First-principles data

formula	symmetry	case	functional	electronic DOS in a window of about ±0.2 eV centered on the Fermi energy [states/eV per atom]	spin polarisation in the vicinity of the Fermi level [%]	largest local spin magnetic moment μ_spin [μB]
AlZnMn2	P4/mmm	(110) surface plane, 5.7 Å thick film	PBEsol	0.834	-25.39	3.052